Task: estimate the rev-vdW-DF2//r2SCAN+rVV10 result for isopropanol adsorbed on a-Si₃N₄ slab terminated by NH₂ (4.3 nm⁻²) and NH (4.3 nm⁻²) (1.16 nm² cell) (remark: not checked against measurements; one patch of a glass that a learned potential made; the slab has a lower form).
Answer: energy change on adsorption of the intact molecule (negative if bound) -0.84 eV

Task: estimate the rev-vdW-DF2//r2SCAN+rVV10 result for (cyclopentadienyl)tris(dimethylamido)hafnium adsorbed on a full inhibitor layer of HCOOH (bound by HCOOH + OH* → CHO2* + H2O; 6.7 per nm²) on amorphous HfO₂ film surface with an areal OH density of 6.7/nm² (1.19 nm² cell) (remark: not checked against measurements; one patch of a glass that a learned potential made).
Answer: energy change on adsorption of the intact molecule (negative if bound) -0.89 eV

Task: estimate the rev-vdW-DF2//r2SCAN+rVV10 result for (1-ethyl-1,4-cyclohexadiene)(ethylbenzene)ruthenium adsorbed on a full inhibitor layer of trimethoxy(propyl)silane (bound by Si(nPr)(OMe)3 + H* → SiC5H13O2* + CH4O; 2.8 per nm²) on amorphous SiO₂ film surface with an areal OH density of 4.1/nm² (1.45 nm² cell) (remark: not checked against measurements; crowded by its periodic images; one patch of a glass that a learned potential made; the slab has a lower form).
Answer: energy change on adsorption of the intact molecule (negative if bound) -0.58 eV

Task: estimate the optB88-vdW//r2SCAN+rVV10 result for WCl5 adsorbed on a full inhibitor layer of acetic acid (bound by AcOH → C2H3O2* + ½ H2; 7.4 per nm²), less one molecule per cell, on pristine W(110) (1.48 nm² cell) (remark: not checked against measurements; the adsorbed precursor is ionized, so this holds only at about one per cell).
Answer: energy change on adsorption of the intact molecule (negative if bound) -1.44 eV

Q: What does rev-vdW-DF2//r2SCAN+rVV10 give for tetrakis(dimethylamido)molybdenum adsorbed on a full inhibitor layer of bis(dimethylamino)dimethylsilane (bound by SiMe2(NMe2)2 + H* → SiC4H12N* + C2H7N; 1.8 per nm²), less one molecule per cell, on amorphous Al₂O₃ film surface with an areal OH density of 7.2/nm² (1.11 nm² cell) (remark: not checked against measurements; includes a rearrangement of the surface; its electronic state is in doubt; one patch of a glass that a learned potential made; the slab has a lower form)?
A: The energy change on adsorption of the intact molecule (negative if bound) is -1.07 eV.

Q: What does r2SCAN+rVV10 give for bis(cyclopentadienyl)ruthenium adsorbed on a full inhibitor layer of butylphosphonic acid (bound by BuPO3H2 → PC4H10O3* + ½ H2; 5.4 per nm²) on pristine Cu(111) (1.48 nm² cell) (remark: not checked against measurements)?
A: The energy change on adsorption of the intact molecule (negative if bound) is -0.45 eV.

Q: What does r2SCAN+rVV10 give for HfI4 adsorbed on pristine Ru(0001) (1.01 nm² cell)?
A: The energy change on adsorption of the intact molecule (negative if bound) is -5.67 eV.

Q: What does optB88-vdW//r2SCAN+rVV10 give for bis(ethylcyclopentadienyl)ruthenium adsorbed on a full inhibitor layer of pyrrole (bound by pyrrole → C4H4N* + ½ H2; 3.9 per nm²) on bare TiN(100) (1.78 nm² cell) (remark: not checked against measurements; the inhibitors move aside, over an unknown barrier)?
A: The energy change on adsorption of the intact molecule (negative if bound) is -0.77 eV.

Q: What does optB88-vdW//r2SCAN+rVV10 give for tetrakis(dimethylamido)molybdenum adsorbed on a full inhibitor layer of aniline (bound by aniline → C6H6N* + ½ H2; 2.6 per nm²) on bare Mo(110) (1.54 nm² cell) (remark: not checked against measurements)?
A: The energy change on adsorption of the intact molecule (negative if bound) is -0.90 eV.